{"compound": "diamond cubic silicon", "space_group": "Fd-3m", "system": "Si_{i}-Sb_{Si} complex, charge 0, spin 1/2, about Cs symmetry, nucleus: Si with 4 Si at 2.35 to 2.41 Å, 3.21 Å from the atom with the most spin, mean of 2 alike", "method": "PBEsol on HSE06 geometries", "net spin on the atom (in its Voronoi cell) [electrons]": 0.027}